Simulation summary

Compound  Symmetry  Theory  Remark  net magnetization [μB/atom]
VSn2Se4Te2  C2/m  r2SCAN+SOC  not the ground state  0.20